compound  space group  system  method  result
TiMoGe2Si2  C2, No. 5  +1.2% biaxial strain in the (100) plane  PBE  density of states within about 0.2 eV of the Fermi level 0.443 states/eV per atom
ordered In0.5Al0.5Sb  P-4m2, No. 115  at 2 GPa  LDA  lowest optical phonon at the zone centre (negative if imaginary) 44.49 cm⁻¹
PtIrAgCu  P3m1, No. 156  -  PBE  density of states within about 0.2 eV of the Fermi level 1.117 states/eV per atom; mean Fermi velocity 3.039 10⁵ m/s; spin polarisation near the Fermi level 1.38 %; largest spin moment on one atom 0.297 μB; Drude plasma energy (mean over directions) 5.144 eV; Drude plasma energy (in the basal plane) 5.495 eV
Pd3Y2AlI2  I-4m2, No. 119  -  PBE+D3(BJ)  energy of formation -0.9 eV/atom
Ge3C  C2/m, No. 12  -1% biaxial strain in the (010) plane  r²SCAN  density of states within about 0.2 eV of the Fermi level 0.046 states/eV per atom; energy relative to the unstrained cell 2.619 meV/atom; mean in-plane stress, positive in tension -2.539 GPa
Pb3Sn2S2Se3  R-3m  +2% biaxial strain in the (10-10) plane  PBE  strain normal to the (10-10) plane -1.711 %
RbCdF3  Pm-3m, No. 221  -1.5% biaxial strain in the (110) plane  WC  volume 17 Å³/atom
Li2Fe3TaO8  C2/m, No. 12  -  PBE+U  net moment 0.4 μB/atom